Computed values

1. Ag (space group Fm-3m), dissolved Si: DFT (r2SCAN) (remark: this method missed its lab check on differences between solutes) equilibrium E_a for diffusion via vacancies, from the ground-state site 1.16 eV
2. zirconium (space group P6_3/mmc, No. 194), bismuth impurity atoms dissolved: optB86b-vdW on r2SCAN geometries (remark: the same calculation in r2SCAN missed its lab check on differences between solutes) equilibrium E_a for diffusion via vacancies, from the ground-state site 2.62 eV
3. wolfram (space group Pm-3n, No. 223), osmium impurity atoms dissolved: optB86b-vdW on r2SCAN geometries (remark: the same calculation in r2SCAN missed its lab check on differences between solutes) equilibrium E_a for diffusion via vacancies, from the ground-state site 6.76 eV
4. aluminium (space group Fm-3m, No. 225), sodium impurity atoms dissolved: RPBE on r2SCAN geometries (remark: the same calculation in r2SCAN missed its lab check on differences between solutes) equilibrium E_a for diffusion via vacancies, from the ground-state site 1.04 eV
5. copper (space group Fm-3m, No. 225), cadmium impurity atoms dissolved: DFT (r2SCAN) (remark: this method missed its lab check on differences between solutes) equilibrium E_a for diffusion via vacancies, from the ground-state site 1.71 eV
6. Ti (space group P63/mmc), dissolved Fe: PBEsol on r2SCAN geometries (remark: the same calculation in r2SCAN missed its lab check on differences between solutes; this route is in doubt) equilibrium E_a for diffusion via vacancies, from the ground-state site 2.77 eV
7. iridium (space group Fm-3m, No. 225), bismuth impurity atoms dissolved: optB86b-vdW on r2SCAN geometries (remark: the same calculation in r2SCAN missed its lab check on differences between solutes) equilibrium E_a for diffusion via vacancies, from the ground-state site 3.53 eV